Computed values

Within PBEsol, a (010) slab of LaPdCuSn2 in P21/m (8.9 Å thick) is found to have a work function of 4.07 eV.
Within PBEsol, a (10-10) slab of ordered In0.5Ga0.5O in R-3m (5.2 Å thick) is found to have a work function of 5.61 eV.
A (001) slab of Ta6RhPt5 in Immm (5.9 Å thick) was studied in HSE06 (remark: doubtful), where its work function equals 4.60 eV.
A (101) slab of W4Rh5Zn in P4/mmm (5.4 Å thick) was studied in r2SCAN, where its work function equals 4.28 eV.
A neutral Nb antisite on the Mo site (Nb_Mo) (next to 6 Se) in a sheet of NbMo4SSe9 (30-atom simulation cell) was studied in vdW-DF-C09 (remark: doubtful), where its work function equals 5.61 eV.
A thin film exposing the (11-20) face of LaRhGe (thickness t ≈ 8 Å (ordered-cell indices), Pb substitution at the outermost Ge sites) was studied in r2SCAN, where its work function equals 3.89 eV.
When Co (P63/mmc) is measured, the work function is 5 eV (approximate mid-value of reported values). Within PBEsol, a (10-10) slab of cobalt metal in P6/mmm (11.2 Å thick) is found to have a work function of 4.78 eV.
Within vdW-DF-cx, a thin film exposing the (100) face of Zr2ZnIn (~11 Å thick ({110} of the parent tetragonal lattice), outermost In replaced by Cd) is found to have a work function of 3.45 eV.
Within r2SCAN+SOC, a freestanding sheet of zirconium(I) chloride in P-3m1 (1L nanosheet) is found to have a work function of 4.50 eV.
A (11-20) film of PdNi (about 8 Å thick, with Fe for the outermost Pd) was studied in r2SCAN, where its work function equals 3.92 eV.
A thin film exposing the (001) face of Pd4Ni (approximately 9 Å thick, {100} in cubic notation, with gold replacing the outermost palladium) was studied in r2SCAN, where its work function equals 5.21 eV.
Within r2SCAN, a (110) slab of CrPt5 in P4/mmm (5.7 Å thick) (remark: doubtful) is found to have a work function of 5.32 eV.
The (10-10) surface of Sc4Ag2InAl in R-3m (4.2 Å film) was studied in r2SCAN+D3(BJ)-ATM, where its work function equals 3.58 eV.
Within r2SCAN, a (11-20) slab of Fe4Ni3 in R3m (4.9 Å thick) is found to have a work function of 4.15 eV.
A (100) slab of PtPd6Au2 in C2/m (16.7 Å thick) was studied in r2SCAN, where its work function equals 5.05 eV.
A (100) slab of Ru2CoAl3 in P4/nmm (6.2 Å thick) was studied in PBEsol, where its work function equals 4.83 eV.
A (110) slab of TiCoNiZn in F-43m (8.1 Å thick) was studied in r2SCAN, where its work function equals 4.47 eV.
Within r2SCAN, a (100) slab of Ti3Ag in P4/nmm (5.7 Å thick) (remark: doubtful: the cells may differ in a second way, such as a distortion that only some of them made, so their differences needn't come from the stated change) is found to have a work function of 3.64 eV.
The (110) surface of CrMn2Si in P4/mmm (3.9 Å film) was studied in WC (remark: doubtful), where its work function equals 4.73 eV.
Within TM, a (100) slab of Sr2Pd2Ag in P4/mbm (11.1 Å thick) is found to have a work function of 2.44 eV.
Within HISS, a (100) slab of BaRh2Zn2 in I4/mmm (4.5 Å thick) is found to have a work function of 3.44 eV.
The (101) surface of Sc3Ni2Ga in P4/mmm (12.0 Å film) was studied in r2SCAN+rVV10, where its work function equals 3.73 eV.
Within PBEsol, a (001) slab of Pt2Cu5 in C2/c (10.2 Å thick) is found to have a work function of 4.75 eV.
Within LDA, a freestanding sheet of NbWSSe3 in Pmn21 (thickness of 3 layers) (remark: doubtful) is found to have a work function of 5.80 eV.
The (001) surface of ScPdIn2 in Cmcm (7.3 Å film) was studied in HSE12s (remark: doubtful: the differences between the cells may be largely numerical noise or rounding), where its work function equals 4.03 eV.
A (110) slab of Sn5Te6 in C2/m (12.4 Å thick) was studied in HSE06, where its work function equals 4.75 eV.
A (11-20) slab of LaYSeS in R3m (16.1 Å thick) was studied in mBEEF, where its work function equals 2.53 eV.
Within MS0, a (11-20) slab of Ti4C3O in R-3m (6.1 Å thick) is found to have a work function of 3.46 eV.
Within r2SCAN, the (11-20) surface of SrPtGa in P-6m2 (4.3 Å film) is found to have a work function of 3.04 eV.
Within LDA, a (010) slab of SrPt2As2 in P21/c (6.7 Å thick) is found to have a work function of 4.21 eV.
Within v2-sregTM, a (101) film of RuIrCu (about 10 Å thick, with Ag for the outermost Cu) is found to have a work function of 4.64 eV.
Within r2SCAN, a (10-10) slab of MgYAl in P63/mmc (13.1 Å thick) is found to have a work function of 3.58 eV.